Calculated properties

When the surface reaction SiH₄* + Cl* → SiH₃* + HCl* on the Si-terminated (111) surface of C54 TiSi₂ is calculated with rev-vdW-DF2 (remark: not checked against measurements; a pose with a barely broken bond is lower), the reaction energy with each species adsorbed separately is 0.59 eV.
We ran harmonic transition-state theory on optB88-vdW//rev-vdW-DF2 on the decomposition of the HI adsorbate to H and I adatoms on mixed Al/Co-terminated CoAl(110) (remark: the same calculation in rev-vdW-DF2 missed its lab check on barriers; the saddle is mainly another motion than the bond's breaking) and found that its log10(kf/s⁻¹) at 200 °C is 12.1, its log10(kf/s⁻¹) at 300 °C is 12.1, its log10(kf/s⁻¹) at 400 °C is 12.2, its log10 of the reverse rate coefficient in s⁻¹ per surface site at 300 °C, for unit coverages of the reacting species is -6.6 and its log10 of the reaction probability per incident gas molecule at 300 °C is 0.0.
We ran ωB97M-V/C-PCM//B3LYP-D4 on Ga-O bond cleavage by HCl in aqueous solution in Ga(OH)₂(H₂O)-OSn(OH)₃ (a cluster model for In, Ga, Zn or Sn oxides such as IGZO or ITO) (3 additional explicit water molecules, 1 M preassociated etchant, incoming ligand binds to the metal first) (remark: this method missed its lab check; the vibrations don't confirm a saddle; the metal has fewer neighbors than in many solids, so may react far more easily than its film; the metal may hold too few waters; ωB97M-V's barriers on metals are below measured ones; forms with a further bridge, which can be much lower, were left out) and found that its maximum Gibbs energy rise from the reactants or any minimum to a later transition state at 25 °C is 20.0 kJ/mol and its log10 of the pseudo-first-order Eyring rate constant per bond in s⁻¹ at 25 °C and 1 mol/L preassociated etchant is 9.3.
We ran HSE06-D3(BJ)//r2SCAN+rVV10 on the reaction O-H* + SiH2I2 → O-SiHI2* + H2 (first ligand exchange) on α-cristobalite SiO2(101) with 4.9 single silanols per nm² (1.63 nm² cell) (remark: r2SCAN+rVV10 missed its lab check on barriers) and found that its barrier height ΔE‡ referenced to the adsorbed reactant state is 1.54 eV, its ΔETS (vs. separated reactants) is 0.81 eV, its back-reaction barrier from the surface-bound products is 2.20 eV and its effective barrier with desorption included (largest climb from any state to a later one along the reaction path) is 1.54 eV.
When the Vac_O–Ag_Zn pair in wurtzite zinc oxide [P6₃mc] (charge -1, atom: Ag with 3 O at 2.36 Å and 3 Zn at 2.55 to 2.56 Å, part of the defect) is calculated with HSE06 ΔSCF on r2SCAN geometries (remark: such values missed their lab check, which had only other elements), the Ag 3d BE shift referenced to the silver-on-zinc defect with charge -1 is 1.14 eV.
When wurtzite AlN with 8.33% Y on the cation sublattice ((0001) film, -1% biaxial strain, one Al₄₄Y₄N₄₈ SQS) is calculated with r2SCAN+rVV10, the average Bader charge per Al atom is 2.50 e, the average Bader charge per Y atom is 1.97 e and the average Bader charge per N atom is -2.45 e.
When an In atom (bonded to 6 O; 2.71 Å from the defect) at interstitial H (charge +1; as a hydroxyl; nearest metals Zn at 2.3 Å, In at 2.6 Å, In at 2.7 Å, In at 2.9 Å and In at 2.9 Å) in amorphous In-Ga-Zn oxide (In:Ga:Zn = 2:1:1) is calculated with r2SCAN meta-GGA (remark: not checked against measurements; a learned potential made the glass; without the cell's charged background, about 0.2 eV higher per unit of positive charge; with the core hole its sign may differ), the initial-state ΔBE(In 1s) vs. the In mean in the defect-free film is 0.23 eV and the initial-state In 1s core-level binding energy shift relative to the same atom in the defect-free structure is 0.09 eV.
We ran RPBE on CH₂/W(110), clean surface (undissociated, 0.88 molecules/nm²) (remark: the same calculation in r2SCAN+rVV10 missed its lab check) and found that its adsorption energy, negative when adsorption is favourable is -4.52 eV.